Calculated properties

PBE+D3(BJ) predicts that W₂MoS₃Se₃ (#8) has a mean spacing of the layers of 6.236 Å. MACE-MPA-0 (machine-learned potential) predicts that Co₂NiSi₆ (#164) has a volume of 13.1 Å³ per atom. SevenNet-l3i5 (machine-learned potential) predicts that ScInAlGaO₆ (#8) has a volume of 12.2 Å³ per atom. PBE+D3(BJ) gives Sb₂S₂BrI (#31) an electron effective mass of 0.39 electron masses. PBE+D3(BJ) gives P_S (next to 3 Mo) in ZrMoS₄ (#187) (on 1 of 16 sublattice sites) a substitution energy of 1.50 eV. PBEsol predicts that the (100) Ga₂Al₂P₃Cl₃ surface (#5) (film thickness 10.2 Å) has an ionization energy of 5.51 eV. LDA gives the (100) NiFe surface (#59) (film thickness 3.8 Å) a surface energy of 3.33 J/m². r²SCAN+D3(BJ) gives a sheet of Ga2SeS (R3m) (2 layers) (remark: doubtful) an ionization energy of 6.16 eV. PBE predicts that neutral V_Al in spinel cadmium aluminate (28 atoms per supercell) has a net spin moment of the cell of 3 μB and a largest spin moment on one atom of 0.362 μB. TPSS predicts that neutral Sn_Si (next to 3 C) in Sn₂Si₃C₄Ge (#8) (30 atoms per supercell) has a density of states within about 0.4 eV of the Fermi level of 0.115 states/eV per atom. PBE gives the (010) CoNiGeSi surface (#11) (film thickness 4.9 Å) a surface energy of 1.69 J/m². PBEsol gives Si₃GeO₈ (#5) a computed widest gap near the Fermi level of 4.762 eV and a computed gap between filled and empty levels of 4.762 eV. CHGNet 0.3.0+D3(BJ) (machine-learned potential) gives a nanosheet of tetradymite-type Sb₂SeTe₂ (3-layer) a cleavage energy of 0.39 J/m². PBE predicts that PtZnSn₂ (#164) (remark: without LO-TO splitting) has a highest zone-center phonon of 204 cm⁻¹. SevenNet-0+D3(BJ) (machine-learned potential) predicts that MgZr₂O₅ (#63) has a formation energy of -3.22 eV per atom. MACE-MPA-0 (machine-learned potential) gives Zr_Hf in Pb₂HfTiO₆ (#38) (on 1 of 4 sublattice sites) a substitution energy of 0.76 eV. PBEsol predicts that Li2Zn2AsP (P-4m2) has a computed band gap of 0.85 eV. PBEsol predicts that In₃GaSb₃P (#160) has a formation energy of -0.08 eV per atom. PBEsol+D3(BJ) predicts that the (110) sodium bismuthide surface (#225) (film thickness 13.4 Å) has a work function of 3.52 eV. PBEsol gives the (112̄0) Pb₂SSe surface (#156) (film thickness 6.3 Å) an ionization energy of 4.64 eV. HSE06+D3(BJ) gives the (100) surface of ZrTiO4 (Pmn21) (5.8 Å film) an ionization energy of 8.63 eV. HSE06@PBE predicts that GeSi₂N₄ (#11) has a computed smallest direct gap of 5.369 eV. PBE0@PBE gives the (010) CdHgZnS₃ surface (#44) (film thickness 4.0 Å) an electron affinity of 3.18 eV. revPBE+D3(BJ) gives SrCa₂Ga₃Ge₃H₃ (#146) a hole mass (harmonic mean over directions) of 0.259 m_e and an energy of mixing from CaGaGeH and SrGaGeH in the P3m1 structure of 2.326 meV/atom.